DFT results

Crystal, Functional, Remark, Peak energy of the proposed reaction pathway with respect to the separately adsorbed reactants [eV]
surface step PtF6* + Zn* → PtF5* + ZnF* on the (111) face of platinum, r²SCAN+rVV10//rev-vdW-DF2, the same calculation in rev-vdW-DF2 missed its lab check; a lower minimum lies just before the saddle; no saddle was found on the path; the top lies below the separated reactants or products, -0.28
formation of NH2NH* and HBr* from N2H4* and Br* on the (001) facet of β-Mo2N terminated by both molybdenum and nitrogen, r²SCAN+rVV10//rev-vdW-DF2, "the same calculation in rev-vdW-DF2 missed its lab check; a lower minimum lies just before the saddle; no saddle, and the path may rise further", 1.89
Al(CH3)3* + RuF5* → Al(CH3)3F* + RuF4* on Ru(0001), r²SCAN+rVV10//rev-vdW-DF2, "the same calculation in rev-vdW-DF2 missed its lab check; a lower path, on which other bonds change too, may exist; the barrier may be far too high, as the top wasn't joined to the reactant; no saddle, as the path falls straight to the products; further bonds break past the saddle", 0.58